Computed values

PET-OMat-S (machine-learned potential) gives Ba₂MgAgAu₄Zn₄ (space group C2/m) a shear modulus (VRH average) of 17.82 GPa, a Hill-averaged Young's modulus of 48.23 GPa, a ν_H of 0.353, an aggregate compressional wave velocity V_P of 2.995 km s⁻¹, a transverse wave speed c_T in a polycrystalline solid of 1.427 km s⁻¹ and a Debye characteristic temperature from elastic data of 168.0 K. DFT-r2SCAN predicts that Ga₂SeTe₂ (space group Cc) (-1% (010) biaxial strain) has a lattice constant a of 12.33 Å, a lattice constant b of 7.143 Å, a c lattice constant of 7.892 Å, a ρ of 5.264 g/cm3, an average nearest-neighbour interatomic distance of 2.470 Å and a shortest Ga–X distance (X in the first shell) of 2.353 Å. DFT-HSE06 predicts that CoPdAgIn (space group Pmmm) (remark: without LO-TO splitting) has a highest Γ-point phonon frequency of 188 cm-1. DFT-r2SCAN predicts that TaNb₃SbN₃ (space group Cm) has a density of electronic states g(E) within roughly 0.2 eV on either side of the Fermi level of 0.256 states/eV per atom. PBEsol+D3(BJ) predicts that InGaAlAs₃ (space group P3m1) (uniaxially strained by +3% along [0001], zero transverse strain) has a strain energy of 8.710 meV per atom and a σ (uniaxial, tension positive) of 3.900 GPa. DFT-r2SCAN gives ordered In₀.₂₅Ga₀.₇₅P₀.₇₅Sb₀.₂₅ (space group P3m1) (-1.6% (112̄0) biaxial strain) a lattice constant a of 4.009 Å, a c lattice constant of 13.15 Å, a ρ of 4.820 g/cm3, an average nearest-neighbour interatomic distance of 2.405 Å, a shortest Ga–X distance (X in the first shell) of 2.322 Å and a first-shell Ga bond distance (max.) of 2.623 Å. DFT-r2SCAN predicts that GdYIr₃Ga (space group R3m) (under an applied pressure of 4 GPa) has an average volume per atom of 17.5 Å³ per atom. DFT-PBEsol gives NaAlSe2 (space group C2/c) (+1.6% biaxial strain in the (001) plane) a theoretical E_gap of 2.49 eV. r2SCAN+rVV10 predicts that BaGa₂PbO₆ (space group R3̄) has an average volume per atom of 15.4 Å³ per atom. DFT-PBEsol gives LaFeGe₃ (space group I4mm) (-1.5% (001) biaxial strain) (remark: without LO-TO splitting) a highest Γ-point phonon frequency of 318 cm-1. DFT-HSE06 gives Mg₃Zn₄Se₇ (space group R3m) a theoretical direct band gap of 2.560 eV and a direction-averaged hole mass m_h (harmonic mean) of 0.460 m₀. DFT-r2SCAN gives Cu3Zn2Al (space group Cmmm) a lowest zone-center optical phonon frequency (negative if imaginary) of 40.70 cm-1. r2SCAN+D3(BJ) gives LuGaAl₂O₆ (space group R3m) a conduction-band effective mass of 0.41 m₀. DFT-r2SCAN gives InGa₆N₇ (space group R3m) (remark: doubtful: two programs disagree under PBEsol) an E_f of -0.53 eV per atom. PET-OMat-S (machine-learned potential) gives Ga₈NP₇ (space group P4̄m2) an average volume per atom of 19.5 Å³ per atom. DFT-PBEsol predicts that Zr2CN (space group P4mm) has a phonon-induced electrical resistivity parallel to the basal plane at 300 K of 16.46 micro-ohm cm, a c-axis electron-phonon resistivity at 300 K of 15.64 micro-ohm cm, a λ_ep of 0.485 and a conduction-electron mean free path at 300 K of 7.842 nm. DFT-HSE06 gives GeSi (space group I4/mmm) a theoretical E_gap of 0.00 eV. As measured, Si0.5Ge0.5 (alloy, amorphous) has an optical gap of 1.45 eV (film, hydrogenated a-Si,Ge:H, about 50 at.% Ge, glow discharge, Tauc plot). DFT-r2SCAN gives Ni2GaAl (space group P4/mmm) a resistivity ρ at 300 K of 7.5 micro-ohm cm. DFT-PBEsol gives Zn5NiO6 (space group C2/m) (+3% shear strain between [100] and [010]) a lowest zone-center optical phonon frequency (negative if imaginary) of 132.2 cm-1. r2SCAN+D3(BJ)-ATM gives Ba₃Lu₄O₉ (space group R3) a one-third of the trace of the high-frequency dielectric tensor of 4.011, a directionally averaged long-wavelength refractive index of 2.003 and an optical anisotropy Δn (n_e − n_o) of 0.035. BEEF-vdW predicts that ZnHfSb (space group P4/nmm) has a density of electronic states g(E) within roughly 0.4 eV on either side of the Fermi level of 0.383 states/eV per atom. EAM (force field) gives Ta2Mo3 (space group I4/mmm) a bulk modulus K of 228 GPa. DFT-PBEsol predicts that HfSn2GeO8 (space group Cmmm) has a transverse wave speed c_T in a polycrystalline solid of 3.680 km s⁻¹ and a Debye characteristic temperature from elastic data of 540.6 K. DFT-PBEsol gives CuPbAsO₄ (space group P1̄) (-1.5% (001) biaxial strain) an average volume per atom of 14.8 Å³ per atom. DFT-r2SCAN gives BaCdO2 (space group R-3m) a direction-averaged hole mass m_h (harmonic mean) of 0.927 m₀. MACE-MPA-0 (machine-learned potential) predicts that Au₂AgSn (space group P4/mmm) (remark: without LO-TO splitting) has a highest Γ-point phonon frequency of 141 cm-1. HLE16 gives Rb₂PdF₆ (space group P3̄m1) (remark: doubtful) a direction-averaged hole mass m_h (harmonic mean) of 7.729 m₀. DFT-r2SCAN predicts that Ag₂CuAl (space group Pmmm) has an E_f of 0.01 eV per atom. DFT-PBEsol gives Ti₄Cu (space group I4/mmm) a lowest zone-center optical phonon frequency (negative if imaginary) of 120.5 cm-1, a phonon-induced electrical resistivity parallel to the basal plane at 300 K of 75.78 micro-ohm cm, a c-axis electron-phonon resistivity at 300 K of 102.4 micro-ohm cm, a λ_ep of 0.945 and a conduction-electron mean free path at 300 K of 2.061 nm. DFT-PBEsol predicts that ZnPbAs₂ (space group R3m) (remark: doubtful; metallic, and in good metals electrons carry most of the heat; the lattice part leaves out scattering by electrons, so may be too high) has a κ_L,c(300 K) of 5.710 W/(m·K). DFT-r2SCAN gives LaZnGe (space group P6/mmm) a ρ_0 × λ (∥ c) of 15.93 10⁻¹⁶ Ω m². MS1 gives FeIr₃ (space group P2/m) a theoretical E_gap of 0.00 eV.